First-principles data

compound; theory; remark; ΔG_ads (harmonic approximation, 200 °C, 10 Pa) [eV]; ΔG_ads (harmonic approximation, 300 °C, 10 Pa) [eV]; ΔG_ads (harmonic approximation, 400 °C, 10 Pa) [eV]
MoOCl₃* on tetragonal MoSi₂(110) (Mo/Si termination); optB88-vdW//rev-vdW-DF2; the same calculation in rev-vdW-DF2 missed its lab check on binding energies; -3.01; -2.69; -2.38
TaCl₃/Al₃Ta(110) (Al-terminated); RPBE//rev-vdW-DF2; "the same calculation in rev-vdW-DF2 missed its lab check on binding energies; may be bound too weakly, as this method favours another spin"; -1.47; -1.21; -0.96